Calculated properties

Crystal  Symmetry  Theory  Result
Zr5Ru4Pt  P4/mmm  r2SCAN meta-GGA  unscreened free-carrier plasma energy ħω_p 4.42 eV; minimum Drude plasma frequency over polarization directions 4.36 eV; lowest plasmon frequency 11.89 eV; opaque-surface solar absorptance α_sol 43 %; daylight transmission at 10 nm thickness 26 %; hyperbolic window width 0.00 eV
MnB  No. 141  r2SCAN meta-GGA  unscreened free-carrier plasma energy ħω_p 3.42 eV; minimum Drude plasma frequency over polarization directions 2.91 eV; lowest plasmon frequency 10.71 eV; opaque-surface solar absorptance α_sol 44 %; daylight transmission at 10 nm thickness 21 %; hyperbolic window width 0.00 eV
V6W5Ru  No. 71  r2SCAN meta-GGA  unscreened free-carrier plasma energy ħω_p 6.44 eV; minimum Drude plasma frequency over polarization directions 6.29 eV; lowest plasmon frequency 12.19 eV; localized surface plasmon resonance quality factor −ε1/ε2 at 633 nm 0.07; opaque-surface solar absorptance α_sol 35 %; daylight transmission at 10 nm thickness 16 %
Y6Ru5Ag  Immm  r2SCAN meta-GGA  unscreened free-carrier plasma energy ħω_p 4.86 eV; lowest plasmon frequency 11.14 eV; localized surface plasmon resonance quality factor −ε1/ε2 at 633 nm 0.32; opaque-surface solar absorptance α_sol 41 %; daylight transmission at 10 nm thickness 37 %; hyperbolic window width 0.00 eV
LaPd2Bi  No. 194  r2SCAN meta-GGA  unscreened free-carrier plasma energy ħω_p 3.91 eV; minimum Drude plasma frequency over polarization directions 3.26 eV; lowest plasmon frequency 12.18 eV; opaque-surface solar absorptance α_sol 48 %; daylight transmission at 10 nm thickness 43 %; hyperbolic window width 0.00 eV
ScZnSi  No. 194  r2SCAN meta-GGA  unscreened free-carrier plasma energy ħω_p 4.57 eV; minimum Drude plasma frequency over polarization directions 4.07 eV; lowest plasmon frequency 15.76 eV; opaque-surface solar absorptance α_sol 46 %; daylight transmission at 10 nm thickness 23 %; hyperbolic window width 0.00 eV
La2Ir3PdGe4  No. 115  r2SCAN meta-GGA  unscreened free-carrier plasma energy ħω_p 3.84 eV; minimum Drude plasma frequency over polarization directions 1.81 eV; lowest plasmon frequency 15.58 eV; localized surface plasmon resonance quality factor −ε1/ε2 at 633 nm 0.24; opaque-surface solar absorptance α_sol 42 %; daylight transmission at 10 nm thickness 38 %
Ba2Pt3AgSi4  P-4m2  r2SCAN meta-GGA  unscreened free-carrier plasma energy ħω_p 4.20 eV; minimum Drude plasma frequency over polarization directions 2.79 eV; lowest plasmon frequency 12.50 eV; localized surface plasmon resonance quality factor −ε1/ε2 at 633 nm 0.64; opaque-surface solar absorptance α_sol 39 %; daylight transmission at 10 nm thickness 39 %
TaV2Pt  P42/mmc  r2SCAN meta-GGA  unscreened free-carrier plasma energy ħω_p 2.54 eV; minimum Drude plasma frequency over polarization directions 2.13 eV; lowest plasmon frequency 15.32 eV; localized surface plasmon resonance quality factor −ε1/ε2 at 633 nm 0.11; opaque-surface solar absorptance α_sol 36 %; daylight transmission at 10 nm thickness 13 %
YNiIr2B  No. 123  r2SCAN meta-GGA  unscreened free-carrier plasma energy ħω_p 2.24 eV; minimum Drude plasma frequency over polarization directions 2.16 eV; lowest plasmon frequency 14.50 eV; opaque-surface solar absorptance α_sol 48 %; daylight transmission at 10 nm thickness 20 %; hyperbolic window width 0.00 eV
Ce4NbO10  No. 166  r2SCAN+U  unscreened free-carrier plasma energy ħω_p 0.67 eV; lowest plasmon frequency 14.60 eV; opaque-surface solar absorptance α_sol 79 %; daylight transmission at 10 nm thickness 85 %; mean interband ε″ (800–2500 nm) 0.29
Ta4GaSi  No. 124  r2SCAN meta-GGA  unscreened free-carrier plasma energy ħω_p 3.42 eV; minimum Drude plasma frequency over polarization directions 2.62 eV; opaque-surface solar absorptance α_sol 45 %; daylight transmission at 10 nm thickness 19 %; mean interband ε″ (800–2500 nm) 28
Sr3Zn3In2  No. 63  r2SCAN meta-GGA  unscreened free-carrier plasma energy ħω_p 3.08 eV; minimum Drude plasma frequency over polarization directions 2.29 eV; lowest plasmon frequency 10.60 eV; localized surface plasmon resonance quality factor −ε1/ε2 at 633 nm 0.33; opaque-surface solar absorptance α_sol 40 %; daylight transmission at 10 nm thickness 28 %
CeNi2Ge2  I4/mmm  r2SCAN meta-GGA  unscreened free-carrier plasma energy ħω_p 3.27 eV; minimum Drude plasma frequency over polarization directions 3.22 eV; lowest plasmon frequency 16.03 eV; localized surface plasmon resonance quality factor −ε1/ε2 at 633 nm 0.24; opaque-surface solar absorptance α_sol 46 %; daylight transmission at 10 nm thickness 43 %
Sr2Pd5Cu2Bi  No. 127  r2SCAN meta-GGA  unscreened free-carrier plasma energy ħω_p 2.70 eV; minimum Drude plasma frequency over polarization directions 2.39 eV; lowest plasmon frequency 8.64 eV; opaque-surface solar absorptance α_sol 45 %; daylight transmission at 10 nm thickness 23 %; hyperbolic window width 0.00 eV
Ca3Pd2P4  No. 12  r2SCAN meta-GGA  unscreened free-carrier plasma energy ħω_p 3.67 eV; minimum Drude plasma frequency over polarization directions 1.80 eV; lowest plasmon frequency 15.33 eV; opaque-surface solar absorptance α_sol 59 %; daylight transmission at 10 nm thickness 42 %; hyperbolic window width 0.58 eV
ThNi  No. 62  r2SCAN meta-GGA  unscreened free-carrier plasma energy ħω_p 2.78 eV; minimum Drude plasma frequency over polarization directions 2.42 eV; lowest plasmon frequency 14.10 eV; localized surface plasmon resonance quality factor −ε1/ε2 at 633 nm 0.25; opaque-surface solar absorptance α_sol 35 %; daylight transmission at 10 nm thickness 19 %
Nb2Cu2GeSi  P4mm  r2SCAN meta-GGA  unscreened free-carrier plasma energy ħω_p 2.47 eV; lowest plasmon frequency 19.35 eV; opaque-surface solar absorptance α_sol 45 %; daylight transmission at 10 nm thickness 23 %; hyperbolic window width 0.00 eV; mean interband ε″ (800–2500 nm) 40
Zr4Zn3In  No. 123  r2SCAN meta-GGA  unscreened free-carrier plasma energy ħω_p 2.81 eV; minimum Drude plasma frequency over polarization directions 1.66 eV; lowest plasmon frequency 14.79 eV; opaque-surface solar absorptance α_sol 44 %; daylight transmission at 10 nm thickness 19 %; hyperbolic window width 0.00 eV
Ca3MgO  No. 221  r2SCAN meta-GGA  unscreened free-carrier plasma energy ħω_p 3.87 eV; lowest plasmon frequency 1.35 eV; width of the transparency window above the plasmon 0.00 eV; opaque-surface solar absorptance α_sol 53 %; daylight transmission at 10 nm thickness 42 %; mean interband ε″ (800–2500 nm) 3.5
BaIn2Ge2  No. 164  r2SCAN meta-GGA  unscreened free-carrier plasma energy ħω_p 1.69 eV; minimum Drude plasma frequency over polarization directions 1.13 eV; lowest plasmon frequency 11.76 eV; opaque-surface solar absorptance α_sol 52 %; daylight transmission at 10 nm thickness 21 %; hyperbolic window width 0.00 eV
Ca4AgAl3  No. 25  r2SCAN meta-GGA  unscreened free-carrier plasma energy ħω_p 3.75 eV; minimum Drude plasma frequency over polarization directions 1.51 eV; lowest plasmon frequency 11.32 eV; localized surface plasmon resonance quality factor −ε1/ε2 at 633 nm 0.72; opaque-surface solar absorptance α_sol 34 %; daylight transmission at 10 nm thickness 39 %
ordered SrGa0.5Al1.5  No. 25  r2SCAN meta-GGA  unscreened free-carrier plasma energy ħω_p 3.62 eV; minimum Drude plasma frequency over polarization directions 2.78 eV; lowest plasmon frequency 11.38 eV; localized surface plasmon resonance quality factor −ε1/ε2 at 633 nm 0.29; opaque-surface solar absorptance α_sol 52 %; daylight transmission at 10 nm thickness 48 %
Sr2Ca4Sb3F2  I4/mmm  r2SCAN+rVV10  unscreened free-carrier plasma energy ħω_p 1.82 eV; minimum Drude plasma frequency over polarization directions 0.73 eV; lowest plasmon frequency 0.83 eV; width of the transparency window above the plasmon 0.00 eV; opaque-surface solar absorptance α_sol 74 %; daylight transmission at 10 nm thickness 71 %